Simulation summary

r2SCAN+rVV10 run on Tm₂InTe [No. 63] finished: formation energy = -1.1 eV per atom
HSE06 run on La₇InTa₈O₈N₁₆ [No. 8] finished: formation energy = -1.9 eV per atom
HSE06 run on Ba2Bi2O5 [P21/m] finished: formation energy = -1.9 eV per atom
r²SCAN run on CsNdZnSe3 [Cmcm] finished: formation energy = -1.6 eV per atom
r2SCAN+rVV10 run on BaAs₂S₄ [No. 14] finished: formation energy = -0.9 eV per atom
r²SCAN run on MgV47N24 [Cm] finished: formation energy = -1.1 eV per atom
r²SCAN run on Pt2Ag3 [R-3m] finished: formation energy = -0.1 eV per atom
r²SCAN run on NaZnGe [No. 187] finished: formation energy = -0.1 eV per atom
r²SCAN run on La₃Au₃Sb₄ [No. 220] finished: formation energy = -1.1 eV per atom
r²SCAN run on Hf₄GaC₂ [No. 194] finished: formation energy = -0.8 eV per atom
r²SCAN run on CaMg₃Cu [No. 62] finished: formation energy = -0.1 eV per atom
r²SCAN run on HgCdOSe [No. 29] finished: formation energy = -0.6 eV per atom